Calculated properties

When the gas-phase dissociation MoCp(CO)2(NO) → MoCp(CO)2 + NO is calculated with B2GP-PLYP-D3(BJ)//ωB97X-D3(BJ) (remark: not checked against measurements), the 0 K bond dissociation energy is 4.01 eV.